Simulation summary

At the HSE03 level, tetragonal MoCo4Al5 (space group P4/mmm) ((001)-plane biaxial strain: -2.4%) shows an average volume per atom of 11.8 Å³ per atom.